Computed values

Q: What does GGA-PBEsol give for the (100) surface of SrReO3 in C2/m (12.3 Å film)?
A: The electron affinity (EA) is 2.64 eV.

Q: What does DSH give for a substitutional nickel impurity at the silver site (site 1 of 3) in tetragonal Ag6TaNbTe8 in P-4m2, #115 (1 out of 12) (remark: doubtful)?
A: The computed maximum gap around the Fermi energy is 2.146 eV and the computed energy separation between the highest filled and lowest empty states is 2.146 eV.

Task: estimate the DFT-LDA result for trigonal KAgRuCl6 in P312, #149.
Answer: largest atomic spin magnetic moment 1.198 Bohr magnetons

Task: estimate the HSE result for the (100) surface of tetragonal RbKCaH4 in I4mm, #107 (8.8 Å slab).
Answer: slab thickness between the outermost nuclei 6.953 angstrom and shortest interatomic distance 2.200 angstrom